Simulation summary

formula	space group	system	method	net magnetization [μB/atom]
LaYV2O6	P4/mmm	-	DFT (PBE)	0.26
monoclinic LiMnSeTe	Cm, No. 8	uniaxial [100] strain of +1.5%	DFT (PBE)	0.00
rhombohedral Cs2LiCoF6	R-3m, No. 166	(0001) in-plane biaxial strain of +2%	HSE06 hybrid DFT	0.40
tetragonal AlNi	P4/mmm, No. 123	at the lattice parameters of AlCu	DFT (PBEsol)	0.00